Computed values

formula & symmetry & functional & result \\
\hline
rhombohedral Os$_{3}$ReSi$_{4}$ & R3, #146 & DFT-r2SCAN & atomic volume 13.4 Å3/atom \\
monoclinic Ir$_{2}$La$_{6}$O & P2$_{1}$/c, #14 & DFT-r2SCAN & r2SCAN superconducting coherence length in the clean limit 177 nm; London magnetic penetration depth of the defect-free crystal from r2SCAN 158 nm; λ × mean-squared phonon energy 58 meV²; α²F-weighted log-average phonon energy from r2SCAN 7.6 meV \\
CuNb3O8 & P21/c & r²SCAN, Reuss's bound at 300 K & Reuss bulk modulus K$_{R}$ at room temperature (r2SCAN) 127.8 GPa \\
CuBO2 & I-42d & DFT-HSE06 & calculated band gap 2.90 eV \\